- NaYCdF6 (space group P3): r2SCAN+rVV10 volume 11.8 Å^3/atom
- Th₂Sn (space group I4/mcm): GGA-PBE volume 31.2 Å^3/atom